Calculated properties

Q: What does hybrid DFT (HSE06) give for chromium on the germanium site (Cr(Ge)) (6-fold site) in monoclinic CaGe2O5 (1/8 substitution)?
A: The lattice constant a is 6.594 Å, the lattice constant b is 8.788 Å, the lattice constant c is 6.931 Å, the mean distance from the doped site to its 6 nearest neighbours is 1.912 Å and the change in volume per atom is 0.422 %.

Task: estimate the DFT (PBEsol) result for a (100) slab of Cu1 Ga1 Pd1 (roughly 8 angstroms thick).
Answer: lattice constant a 3.072 Å, lattice constant b 8.497 Å, mean distance to the nearest neighbour 2.509 Å and height between the outermost atoms 6.261 Å